First-principles data

[r²SCANh] PtPb3Se2Te2 (Pm): theoretical VBM–CBM gap = 0.57 eV
[LDA] InBN2 (No. 115), +1.5% uniaxial strain along [110], other dimensions held: theoretical VBM–CBM gap = 0.87 eV